First-principles data

Mg on the Sc site at the Σ11 (113)[1-10] symmetric tilt grain boundary in L1_2 Al3Sc, one solute atom per 1.11 nm²
functional: DFT (PBEsol)
remark: not checked against measurements
ΔW_sep per solute atom (Rice-Wang), solute at the most stable site of either fracture surface, negative for embrittlement: -0.63 eV

α-Al2O3, Ca_Al–Si_Al complex, charge +1, spin 1/2, about C1 symmetry, nucleus: Al with 6 O at 1.80 to 2.01 Å, 2.0 Å from the atom with the most spin
functional: hybrid DFT (HSE06)
quadrupole coupling constant C_Q(²⁷Al): -4.43 MHz
η_EFG: 0.68
Voronoi spin population of the atom: -0.007 electrons
N_s↑ − N_s↓ in the atom's PAW sphere: -0.002 electrons
integrated p spin density inside the atomic PAW sphere: -0.003 electrons
atomic d spin population ρ_d (PAW sphere): -0.002 electrons

the reaction SiH3CH3* → SiH2CH3* + H* on Si-terminated C54-TiSi2(111) precovered with 1.7 C6H6 per nm², 1.82 nm² cell
functional: RPBE//rev-vdW-DF2
reverse E_a relative to isolated adsorbed products: 0.54 eV

AlN, C_N–Sc_Al complex, charge +3, C1 symmetry
functional: PBEsol at r2SCAN's lattice
C–N bond length at the defect: 1.377 Å

gaseous IrCp(C4H6), name: (butadiene)(cyclopentadienyl)iridium
functional: G0W0@ωB97X-D3(BJ)//ωB97X-D3(BJ)
remark: not checked against measurements
ionisation energy of occupied level 13, counted from the highest, degenerate levels grouped: 14.2 eV
ionisation energy of occupied level 14, counted from the highest, degenerate levels grouped: 14.9 eV
ionisation energy of occupied level 15, counted from the highest, degenerate levels grouped: 16.6 eV
ionisation energy of occupied level 16, counted from the highest, degenerate levels grouped: 17.4 eV
ionisation energy of occupied level 17, counted from the highest, degenerate levels grouped: 17.8 eV
ionisation energy of occupied level 18, counted from the highest, degenerate levels grouped: 18.2 eV

cubic Y2O3 (space group Ia-3, #206), Ti_Y, on the Y site with 6 O neighbours at a mean 2.28 Å, net spin 0 μB at charge +1 and 1 μB at charge 0
functional: hybrid DFT (HSE06)
remark: the host also self-traps holes; such barriers missed their lab check, and real ones can be far lower
classical barrier to hole trapping by the defect in charge state 0, from configuration-coordinate curves: 1.24 eV
ΔE_b for h⁺ capture (Marcus), initial charge state 0: 1.14 eV

the reaction SiF(CH3)2* → Si(CH3)2* + F* on Pt(111)
functional: rev-vdW-DF2
length of the breaking Si-F bond in the transition state: 2.64 Å
TS imaginary mode frequency with a frozen slab (absolute value): 111 cm^-1
net QTAIM charge on the adsorbate in the transition state: 0.45 e
ZPVE correction to the forward barrier height: -0.05 eV

Al(CH3)2Cl2(ads) on NiAl(100) with Al termination
functional: rev-vdW-DF2
remark: some starts fell apart, so it may be short-lived
minimum bond length from adsorbed-species chlorine to surface aluminum: 2.37 Å
aluminum–carbon bond length in the adsorbate: 1.95 Å
aluminum–chlorine bond length in the adsorbate: 2.32 Å